Cu3TaAs2I2 [Cc] by GGA-PBE => harmonic mean of the directional hole effective masses 0.567 mₑ
t-HfO$_2$, -1.5% equibiaxial strain in (001) by SCAN (remark: doubtful) => harmonic mean of the directional hole effective masses 1.221 mₑ